{"compound": "Na2Ni2GeSi", "space_group": "P4mm", "method": "PBEsol", "magnetic moment [μB/atom]": 0.0}
{"compound": "La3SnO", "space_group": "Pm-3m", "method": "r2SCAN+rVV10", "magnetic moment [μB/atom]": 0.0}
{"compound": "Li2SnAs2", "space_group": "#36", "method": "r2SCAN", "magnetic moment [μB/atom]": 0.0}
{"compound": "RbZn2(BO3)Br2", "space_group": "#155", "method": "r2SCAN", "magnetic moment [μB/atom]": 0.0}